Calculated properties

According to DFT (PBEsol), WNi7 (P-6m2) has a DOS within ~0.2 eV of E_F of 0.982 states/eV per atom.